DFT results

Zr2Sn3S3Se7 (space group P1), neutral Se vacancy (site 4 of 7), 30-atom cell; HSE06+D3(BJ); calculated widest gap near the Fermi level 0.893 eV; calculated gap between filled and empty levels 0.893 eV
orthorhombic AgCu4Al3 (space group Pmma, no. 51), substitutional Au on the Ag site, 1-in-4 replacement; r2SCAN+SOC; density of states within about 0.4 eV of the Fermi level 0.222 states/eV per atom